Simulation summary

Compound & Case & Theory & Remark & NQCC C_Q for Ga-71 [MHz] & η (EFG) \\
\hline
amorphous oxide of Ga and Zn in the atomic ratio 5:1 & Ga atom (with a share of the trapped electrons; neighbours O at 1.94, 1.96 and 1.98 Å; nearest metal Ga at 2.87 Å; 1.65 Å from the defect) at an O vacancy (charge 0; the missing O was bonded to 3 Ga; nearest metals Ga at 1.6 Å, Ga at 1.7 Å, Ga at 2.1 Å, Zn at 2.8 Å and Ga at 3.0 Å) & HSE06 on r2SCAN geometries & such values missed their lab check; a learned potential made the glass & -30.8 & 0.25 \\
amorphous oxide of In and Ga in the atomic ratio 1:5 & Ga atom (bonded to 5 O; 2.68 Å from the defect) at interstitial H (charge -1; as a hydroxyl; nearest metals Ga at 2.2 Å, Ga at 2.3 Å, Ga at 2.3 Å, Ga at 2.6 Å and Ga at 2.7 Å) & DFT (r2SCAN) & such values missed their lab check; a learned potential made the glass; metals trap two of the electrons, and in HSE06 such forms are almost never as stable as charge +1; includes a lasting rearrangement of the glass & -20.5 & 0.33 \\